{"compound": "Co₄PtRh₃", "space_group": "R3m, no. 160", "method": "r2SCAN meta-GGA", "volume per atom [Å³/atom]": 13}
{"compound": "ZnPtF₆", "space_group": "R3̄, no. 148", "method": "HSE06 hybrid DFT", "electron effective mass [mₑ]": 1.57}
{"compound": "MgTi₃Ru₄", "space_group": "R3̄m, no. 166", "system": "+1% (0001) biaxial strain", "method": "r2SCAN meta-GGA", "relative change in the (0001) interplanar spacing [%]": -1.006}
{"compound": "NaUO₃", "space_group": "Pm3̄m, no. 221", "method": "GGA-PBEsol", "remark": "doubtful: the gap is so narrow that the bands may be inverted", "electron effective mass [mₑ]": 2.44}
{"compound": "Ga₂Al₂PSb₃", "space_group": "C2, no. 5", "system": "lattice fixed to that of Ga₂Al₂AsSb₃", "method": "r2SCAN meta-GGA", "bulk modulus K [GPa]": 54}
{"compound": "CoNiCu", "space_group": "P4/nmm, no. 129", "method": "EAM (force field)", "single-crystal elastic constant C44 [GPa]": 99.84, "polycrystalline Poisson's ratio ν (Hill average)": 0.302, "polycrystalline longitudinal sound velocity [km/s]": 5.166, "vt (polycrystal) [km/s]": 2.753, "θD from elastic constants [K]": 408.0}
{"compound": "δ-Al₃Ni₂", "space_group": "P3̄m1, no. 164", "method": "DFT-LDA", "electronic density of states near the Fermi level (within about 0.2 eV) [states/eV per atom]": 0.263}
{"compound": "Mg₂PbSnS₄", "space_group": "P2/m, no. 10", "method": "GGA-PBEsol", "remark": "without LO-TO splitting", "top zone-centre optical mode [cm^-1]": 265}